Computed values

| Compound | System | Functional | Remark | Result |
|---|---|---|---|---|
| clean Ru(0001) | reaction [C5H6O2]H* + Ru(dmpd)2 → [C5H6O2]Ru(dmpd)* + Hdmpd (Ru(dmpd)2 = bis(2,4-dimethylpentadienyl)ruthenium) at a full inhibitor layer of acetylacetone (enol) (bound by Hacac → C5H7O2* + ½ H2; 2.5 per nm²), less one molecule per cell,, 1.57 nm² periodic slab model | optB88-vdW//r2SCAN+rVV10 | not checked against measurements; from a constrained structure, not a true saddle | saddle-point energy relative to the isolated reactants 0.45 eV; transition-state energy relative to the adsorbed state 1.65 eV |
| amorphous In-Ga-Zn-O (In:Ga:Zn = 1:1:4) | Ga atom (bonded to 4 O; 3.08 Å from the defect) at an O vacancy (charge +2; the missing O was bonded to 1 Ga and 3 Zn; nearest metals Zn at 2.2 Å, Zn at 2.4 Å, Ga at 2.4 Å, Zn at 2.6 Å and Ga at 3.1 Å) | r2SCAN meta-GGA | not checked against measurements; a learned potential made the glass; without the cell's charged background, about 0.2 eV higher per unit of positive charge; with the core hole its sign may differ | ΔEB(Ga 1s, initial state) with respect to the pristine-film Ga average 0.36 eV; Ga 1s binding energy shift without final-state effects, relative to the same atom in the absence of the defect 0.03 eV |